Simulation summary

formula	case	method	remark	result
low-density amorphous structure of InGaZnO4 at 5.53 grams per cubic centimetre	O atom (bonded to 2 Ga and 1 Zn; 3.09 Å from the defect) at an O vacancy holding one H (charge -1; as H on metal; the missing O was bonded to 1 In, 1 Ga and 2 Zn; nearest metals Ga at 1.9 Å, Zn at 2.0 Å, In at 2.2 Å, Zn at 2.7 Å and Ga at 3.5 Å)	LAK on r2SCAN geometries	such values missed their lab check; a learned potential made the glass; it may ionize in a larger cell; metals trap two of the electrons, and in HSE06 such forms are almost never as stable as charge +1	¹⁷O quadrupole coupling constant (C_Q) 4.70 MHz
monoclinic (P21/c) HfO2 with La on 6.25% of the cation sites, Si on 3.12% of the cation sites and compensating vacancies on 1.56% of the O sites	stress-free, one quasi-random Hf29La2SiO63 cell	r2SCAN+rVV10	not checked against measurements	minimum pseudocubic lattice parameter 5.148 angstrom; intermediate pseudo-cubic cell parameter 5.202 angstrom; max(apc, bpc, cpc) 5.308 angstrom
amorphous InGaZnO_x (In/Ga/Zn molar ratio 10/1/1)	hydroxyl's H at interstitial H (charge +1)	LAK on r2SCAN geometries	such values missed their lab check, which had only other elements; a learned potential made the glass; some sites aren't minima in HSE06; some sites include a lasting rearrangement of the glass	size of the quadrupole coupling C_Q of ²H (mean over the 7 sites where its O is bonded to 3 In) 0.226 MHz
hydrogen-terminated silicon (110) surface with one H atom on each topmost Si	reaction SnCl4 → SnCl3* + Cl* (opening one of the surface's Si-Si bonds), 1.25 nm² periodic slab model	rev-vdW-DF2//r2SCAN+rVV10	not checked against measurements	adsorbed-product state energy with respect to the isolated reactants 0.36 eV
surface reaction SiHCl2_ads → SiHCl_ads + Cl_ads on NiSi(111), Ni/Si termination	-	harmonic transition-state theory on rev-vdW-DF2	this method missed its lab check on barriers	log10(k1/s⁻¹), forward step, T = 200 °C 9.9; log10(k1/s⁻¹), forward step, T = 300 °C 10.4; log10(k1/s⁻¹), forward step, T = 400 °C 10.8; log₁₀(k_−1/s⁻¹), reverse step, per site with θ = 1 for each reacting adsorbate, T = 300 °C 5.5
polar orthorhombic (Pca21) Hf0.5Zr0.5O2 with Ca on 6.25% of the cation sites and compensating vacancies on 3.12% of the O sites	(001) film at -2% biaxial strain, one quasi-random Hf15Zr15Ca2O62 cell	r2SCAN+rVV10	not checked against measurements	unit-cell parameter a 5.152 angstrom; cell parameter b 4.944 angstrom; c-axis lattice parameter 5.175 angstrom
aluminum nitride	substitutional Si impurity at the Al site, charge 0, spin 1/2, about Cs symmetry, nucleus: N with 1 Si at 1.80 Å and 3 Al at 1.90 to 1.94 Å, 1.8 Å from the atom with the most spin, mean of 2 alike	PBEsol on HSE06 geometries	this charge is never the stable one	isotropic hyperfine parameter A_iso of ¹⁴N 47.6 MHz; axial part b of the ¹⁴N hyperfine interaction (A∥ = a_iso + 2b) 1.73 MHz; e²Qq/h (¹⁴N) 0.93 MHz; spin density integrated over the atom's Voronoi cell 0.060 electrons
amorphous In-Ga-Zn oxide (In:Ga:Zn = 2:1:1)	O atom (bonded to 2 In and 2 Zn; 2.94 Å from the defect) at an O vacancy holding two H (charge +2; as one H on metal and a hydroxyl; the missing O was bonded to 2 In and 2 Zn; nearest metals Zn at 1.9 Å, In at 2.2 Å, In at 2.2 Å, Zn at 2.6 Å and Zn at 3.5 Å)	r2SCAN meta-GGA	such values missed their lab check; a learned potential made the glass	¹⁷O quadrupole coupling constant (C_Q) -2.23 MHz; quadrupolar asymmetry 0.69